DFT results

formula  space group  system  functional  remark  result  experiment
ZrSe2  P-3m1  at 3 GPa  DFT (LDA)  -  electronic density of states near the Fermi level (within about 0.2 eV) 0.107 states/eV per atom  -
LaPbAlNbO6  F-43m  -1.5% biaxial strain in the (001) plane  DFT-PBE  -  electronic density of states near the Fermi level (within about 0.2 eV) 0.527 states/eV per atom; strain-induced change in total energy 4.665 meV per atom; average in-plane stress (tensile positive) -4.249 GPa  -
LuRu5  P6/mmm, hexagonal  -  DFT-PBEsol  -  electronic density of states near the Fermi level (within about 0.2 eV) 1.787 states/eV per atom; maximum site-projected spin moment 0.000 μB  -
HfSeTe  P3m1, trigonal  uniaxially strained by +1.5% along [1-100]  DFT-PBE  -  electronic density of states near the Fermi level (within about 0.2 eV) 0.182 states/eV per atom; average Fermi velocity 3.882 10⁵ m/s  -
MnTe  P63/mmc  +1% biaxial strain in the (11-20) plane  DFT-PBEsol  doubtful  electronic density of states near the Fermi level (within about 0.2 eV) 0.326 states/eV per atom  -
nickeline (nickel arsenide)  P6_3/mmc, hexagonal  -  DFT-PBE  -  electronic density of states near the Fermi level (within about 0.2 eV) 0.599 states/eV per atom; average Fermi velocity 5.294 10⁵ m/s; Drude plasma energy ħω_p averaged over directions 6.382 eV; unscreened plasma energy in the basal plane 6.347 eV; intraband plasma energy for polarisation parallel to the c axis 6.451 eV; bulk resistivity × MFP, directional mean 8.164 10⁻¹⁶ Ω m²  -
LaRu2Cd2B  P4/mmm, tetragonal  (001) in-plane biaxial strain of +4.5%  optB88-vdW  -  electronic density of states near the Fermi level (within about 0.2 eV) 0.560 states/eV per atom; strain-induced change in total energy 46.40 meV per atom; average in-plane stress (tensile positive) 8.356 GPa  -
TiMoN  I-4m2, tetragonal  (001) in-plane biaxial strain of +1.6%  DFT-r2SCAN  -  electronic density of states near the Fermi level (within about 0.2 eV) 0.521 states/eV per atom; strain-induced change in total energy 7.875 meV per atom; average in-plane stress (tensile positive) 6.513 GPa  -
1T-vanadium ditelluride  -  -  PBE+D3(BJ)  -  electronic density of states near the Fermi level (within about 0.2 eV) 0.672 states/eV per atom; average Fermi velocity 3.205 10⁵ m/s; electron spin polarization in an energy window around EF 3.34 %; maximum site-projected spin moment 0.759 μB; Drude plasma energy ħω_p averaged over directions 3.075 eV; unscreened plasma energy in the basal plane 3.494 eV  -
Co2Pt3PdSi3  Amm2, orthorhombic  -  BLYP  -  electronic density of states near the Fermi level (within about 0.2 eV) 0.718 states/eV per atom; electron spin polarization in an energy window around EF -68.76 %; maximum site-projected spin moment 1.107 μB  -
NbAs (niobium arsenide)  P-6m2, hexagonal  -  DFT-PBEsol  -  electronic density of states near the Fermi level (within about 0.2 eV) 0.209 states/eV per atom  -
AuCuSn2  P-3m1, trigonal  uniaxially strained by +3.6% along [0001]  DFT-PBE  -  electronic density of states near the Fermi level (within about 0.2 eV) 0.334 states/eV per atom; average Fermi velocity 11.42 10⁵ m/s  -
TaMoC2  R-3m, rhombohedral  under 9 GPa pressure  DFT-PBE  -  electronic density of states near the Fermi level (within about 0.2 eV) 0.437 states/eV per atom; average Fermi velocity 5.874 10⁵ m/s  -
NbWCN  Pmm2, orthorhombic  +1.5% shear deformation between [001] and [010]  DFT-PBE  -  electronic density of states near the Fermi level (within about 0.2 eV) 0.116 states/eV per atom; strain-induced change in total energy 1.634 meV per atom; shear component of the stress tensor 3.155 GPa  -
HfNbO4  P-4m2, tetragonal  under 6 GPa pressure  DFT-PBE  -  electronic density of states near the Fermi level (within about 0.2 eV) 0.664 states/eV per atom  -
Pt2AgZn  P4/mmm, tetragonal  -  DFT-r2SCAN  -  electronic density of states near the Fermi level (within about 0.2 eV) 0.307 states/eV per atom; average Fermi velocity 10.02 10⁵ m/s  -
AgCu2Sn  F-43m, cubic  under 4 GPa pressure  r2SCAN+rVV10  -  electronic density of states near the Fermi level (within about 0.2 eV) 0.199 states/eV per atom; average Fermi velocity 13.40 10⁵ m/s  -
FeNi  Pm-3m  -  WC  -  electronic density of states near the Fermi level (within about 0.2 eV) 1.619 states/eV per atom; average Fermi velocity 2.648 10⁵ m/s; electron spin polarization in an energy window around EF -78.58 %; maximum site-projected spin moment 2.806 μB  Fe0.5Ni0.5 (alloy, Fm-3m): ordered moment 2.54 μB (single crystal, for Fe, 300 K, disordered, neutron scattering)
TaNb3  Pm-3n  -  DFT-PBE  doubtful  electronic density of states near the Fermi level (within about 0.2 eV) 1.308 states/eV per atom  -
Nb3TaC4  R-3m, rhombohedral  at the lattice parameters of Zr3TaC4  DFT-PBE  -  electronic density of states near the Fermi level (within about 0.2 eV) 0.434 states/eV per atom  -
ZrN  F-43m  on the lattice of NbN  DFT (LDA)  -  electronic density of states near the Fermi level (within about 0.2 eV) 0.315 states/eV per atom; average Fermi velocity 7.133 10⁵ m/s  -
Si4GeSn3  P2, monoclinic  -  DFT (LDA)  -  electronic density of states near the Fermi level (within about 0.2 eV) 0.023 states/eV per atom  -
WMo2  P-3m1, trigonal  uniaxially strained by +2.4% along [0001]  DFT-PBE  -  electronic density of states near the Fermi level (within about 0.2 eV) 0.551 states/eV per atom; average Fermi velocity 7.632 10⁵ m/s  -
TiNb2TaC4  P2/m  -  LAK  -  electronic density of states near the Fermi level (within about 0.2 eV) 0.326 states/eV per atom  -